DFT results

DD-RSH-CAM predicts that interstitial nitrogen in bixbyite scandia (remark: the guest may have taken a host atom's site) has a d_NN(N–Sc) at q = -3 of 1.99 Å.